Computed values

## HfTiS4 (Pc), (010) surface, 17.9 Å film
PBE results
mean distance to the nearest neighbour: 2.417 Å
distance between the film's outermost nuclei: 17.04 Å
shortest distance between two atoms: 2.255 Å